formula; symmetry; system; theory; remark; result
BaW7O9; P4/mmm; -; optB88-vdW; -; DOS near E_F (about ±0.4 eV) 0.569 states/eV per atom
MnFe2PtNi2; P4mm, tetragonal; -; DFT (LDA); doubtful; "DOS near E_F (about ±0.4 eV) 1.194 states/eV per atom; highest spin magnetic moment among all atomic sites 2.546 Bohr magnetons"
TiNi3Si2; C2/m, monoclinic; -; DFT-r2SCAN; -; DOS near E_F (about ±0.4 eV) 0.612 states/eV per atom
CoIn2; Fddd, orthorhombic; at 10 GPa; vdW-DF-cx; -; DOS near E_F (about ±0.4 eV) 0.862 states/eV per atom
MgY5Mn3Ni3; Imm2, orthorhombic; on the lattice of MgSc5Mn3Ni3; HISS; -; "DOS near E_F (about ±0.4 eV) 0.284 states/eV per atom; spin polarisation of the electronic states near the Fermi level 42.94 %; highest spin magnetic moment among all atomic sites 4.125 Bohr magnetons"
TiNbSi4; C2/m, monoclinic; -; BLYP; -; DOS near E_F (about ±0.4 eV) 0.415 states/eV per atom
Sc2Ni9Ga; P4/mmm, tetragonal; -2.4% biaxial strain in the (001) plane; DFT-PBEsol; -; "DOS near E_F (about ±0.4 eV) 0.980 states/eV per atom; spin polarisation of the electronic states near the Fermi level -17.85 %; highest spin magnetic moment among all atomic sites 0.269 Bohr magnetons; energy relative to the unstrained structure 9.349 meV/atom; mean in-plane stress (negative in compression) -5.266 GPa"
rock-salt LuBi; Fm-3m, cubic; -; PBEsol+SOC; -; DOS near E_F (about ±0.4 eV) 0.195 states/eV per atom
ZrNbMo2S8; P-6m2, hexagonal; -; HSE06+D3(BJ); -; DOS near E_F (about ±0.4 eV) 0.232 states/eV per atom
Si7C6Ge; R3m; at 3 GPa; DFT (LDA); doubtful: the average over energy may be far from the value at the Fermi level itself, and can even change the other way; DOS near E_F (about ±0.4 eV) 0.124 states/eV per atom
ZrPtGe; Pnma, orthorhombic; +0.5% biaxial strain in the (001) plane; LAK; -; DOS near E_F (about ±0.4 eV) 0.232 states/eV per atom
MnNi2Sb; P4/mmm, tetragonal; on the lattice of MnNi2As; DFT-r2SCAN; -; "DOS near E_F (about ±0.4 eV) 0.523 states/eV per atom; highest spin magnetic moment among all atomic sites 3.382 Bohr magnetons"
MnIn2Al6; P-62c, hexagonal; -; DFT-r2SCAN; -; "DOS near E_F (about ±0.4 eV) 0.379 states/eV per atom; spin polarisation of the electronic states near the Fermi level -4.49 %; highest spin magnetic moment among all atomic sites 3.574 Bohr magnetons"
Sc3As4; I-43d, cubic; -; HSEsol; -; DOS near E_F (about ±0.4 eV) 0.513 states/eV per atom
TiWS2Se2; P-3m1, trigonal; +1% biaxial strain in the (0001) plane, other dimensions held; DFT (LDA); -; DOS near E_F (about ±0.4 eV) 0.307 states/eV per atom
Sc8ZrN6; R-3; -; DFT (LDA); -; DOS near E_F (about ±0.4 eV) 0.385 states/eV per atom
Ba2CoPO6; Fm-3m, cubic; spins ferromagnetic; DFT (LDA); -; "DOS near E_F (about ±0.4 eV) 0.435 states/eV per atom; spin polarisation of the electronic states near the Fermi level -79.62 %; highest spin magnetic moment among all atomic sites 2.718 Bohr magnetons"
BaCoC2O6; R-3m, rhombohedral; spins alternating (0001) planes; DFT-r2SCAN; -; "DOS near E_F (about ±0.4 eV) 0.268 states/eV per atom; highest spin magnetic moment among all atomic sites 2.641 Bohr magnetons; ΔE vs. the FM-initialized calculation 0.41 meV per Co atom"
SiSeS; P4/mbm; -; DFT-HSE06; -; DOS near E_F (about ±0.4 eV) 0.117 states/eV per atom
Y4AsSb2Se; Imma; Imma order with 62% unlike pairs; DFT-r2SCAN; -; "DOS near E_F (about ±0.4 eV) 0.248 states/eV per atom; ΔE relative to the P2/m configuration 20.62 meV/atom"
InGaAl10N10As2; P1, triclinic; +3% uniaxial strain along [100]; DFT-r2SCAN; -; "DOS near E_F (about ±0.4 eV) 0.040 states/eV per atom; energy relative to the unstrained structure 6.309 meV/atom; uniaxial stress (+ tensile, − compressive) 5.429 GPa"
CoPt6Ni5; Cmmm, orthorhombic; -; DFT-PBEsol; -; "DOS near E_F (about ±0.4 eV) 1.414 states/eV per atom; spin polarisation of the electronic states near the Fermi level -37.71 %; highest spin magnetic moment among all atomic sites 1.938 Bohr magnetons"
Y6AsP4Bi; C2/m, monoclinic; -0.8% uniaxial strain along [001]; DFT-HSE06; -; DOS near E_F (about ±0.4 eV) 0.081 states/eV per atom
ZrTaGaC; P3m1, trigonal; -; DFT-HSE06; -; DOS near E_F (about ±0.4 eV) 0.254 states/eV per atom